Computed values

r2SCAN run on Ag2 Ca5 Cd1 (I4/mcm) finished: states at the Fermi level per eV per atom of its element (Ca 3d) = 0.59, states at the Fermi level per eV per atom of its element (Ag 4d) = 0.025, states at the Fermi level per eV per atom of its element (Cd 4d) = 0.006
HSE06 run on Sc(HPO₄)(H₂PO₄)·H₂O (P2₁/c) finished: calculated band gap = 6.99 eV
r2SCAN run on Ca3 Mg1 Pt3 (Cmcm) finished: width of hyperbolic range = 0.00 eV, mean interband ε2 from 800 to 2500 nm = 29
r2SCAN run on lithium cuprate (Immm) finished: mean electron mass = 5.40 m_e